At the PBEsol level, antipolar orthorhombic (Pbca) Hf0.5Zr0.5O2 with Sr on 3.12% of the cation sites, compensating vacancies on 1.56% of the O sites and uncompensated vacancies on 1.56% of the O sites (stress-free, one quasi-random Zr16Hf15SrO62 cell) (remark: not checked against measurements) shows a theoretical electronic band gap (counting any defect levels) of 1.26 eV.

According to DD-PBE0 on r²SCAN+rVV10 geometries, a periodic (101) heterostructure of rutile-structured TiO₂ and GeO₂ (alternating 1 and 3 cation layers, stress-free, space group P21/c) (remark: not checked against measurements) has a theoretical electronic band gap of 3.65 eV.

According to HSE06 on r²SCAN+rVV10 geometries, single-layer GaSe-structured InTe atop a polar single layer of α-In₂Se₃-structured Ga₂Se₃ (√3×√3 on 2×2 cells, rotated by 30°, the polar layer strained to fit, the polar layer's dipole towards GaSe-type InTe, which lies on its fourfold side) (remark: not checked against measurements) has a theoretical electronic band gap of 1.53 eV.

At the HSE06 on r²SCAN+rVV10 geometries level, a bilayer of SnSSe (Se-Sn-S from the bottom) on SnSSe (S-Sn-Se from the bottom) in AbC AcB stacking (sites lettered from the bottom, anions in capitals) (remark: not checked against measurements) shows a theoretical electronic band gap of 1.56 eV.